First-principles data

compound	symmetry	system	theory	remark	result
NbTaN$_2$	No. 51	m/n superlattice, m = 1, n = 1	PBEsol	-	Debye temperature from elastic constants 647.2 K
Zr2MoWSe8	Pm	1 + 1 superlattice	r2SCAN+rVV10	doubtful: it includes the strain energy of another functional's geometry	ΔH$_f$ -0.94 eV/atom
AlGaS2Te	Imm2	1 + 1 superlattice	HSE06	doubtful: two programs disagree under PBEsol	nearest-neighbor distance averaged over all atoms 2.344 angstrom; unit cell dimension c 10.22 angstrom
AuMgB$_4$	No. 191	m/n superlattice, m = 2, n = 2	r2SCAN	-	ΔH$_f$ 0.25 eV/atom
Au4AgIn	Cmmm	-	HSE12s	-	density of states N(E) averaged over approximately E$_F$ ± 0.4 eV 0.239 states/eV per atom
SnMgSeTe	P63mc	-	PBEsol	-	computed energy gap 0.69 eV
SnCo$_2$Cu	No. 123	-	r2SCAN	doubtful: it relaxed to a cell whose proportions differ from the given one's by over 8%	density of states N(E) averaged over approximately E$_F$ ± 0.4 eV 0.628 states/eV per atom; spin polarization near E$_F$ -44.81 %; isotropic shear modulus μ (Hill approximation) 61.65 GPa; Young's modulus E in the Hill approximation 161.5 GPa; single-crystal elastic constant C11 204.1 GPa; single-crystal elastic constant C12 155.5 GPa
CuIrTi$_2$Zr$_2$	No. 123	m/n superlattice, m = 1, n = 1	PBEsol	-	density of states N(E) averaged over approximately E$_F$ ± 0.4 eV 0.705 states/eV per atom
GaIrSi	No. 10	m/n superlattice, m = 1, n = 1	r2SCAN	-	ΔH$_f$ -0.43 eV/atom
NaPoS2	I41/amd	-	r2SCAN	-	theoretical density 5.169 g/cc; nearest-neighbor distance averaged over all atoms 2.769 angstrom; unit cell dimension a 5.792 angstrom; unit cell dimension c 11.34 angstrom; mean interatomic distance between sulfur and its 6 nearest neighbouring atoms 2.877 angstrom
CoHfB$_3$	No. 63	-	HSE06	-	density of states N(E) averaged over approximately E$_F$ ± 0.4 eV 0.124 states/eV per atom
GdVO4	I41/amd	-	HSE06	doubtful	hole effective mass (harmonic mean over directions) 4.372 m_0